Calculated properties

Compound; Case; Theory; Remark; net Mo GPC at 300 °C [atoms/nm²]; net Mo GPC at 400 °C [atoms/nm²]
thermal ALD of Mo on Mo(110) using Mo(N(CH3)2)4 and N2H4; doses: 10 Pa for 2 s then 100 Pa for 10 s, with 5 s purges; a mean-field microkinetic model on rev-vdW-DF2 (worse than guessing on published processes); "this model missed its lab check; the model has no sink for the precursor's carbon, so any that stays limits growth; saturation is unsure, as dense layers rebuild the surface; no growth of Mo, with solid MoC favoured; that may be false, as this functional puts deposition too far uphill"; 0.00; 0.027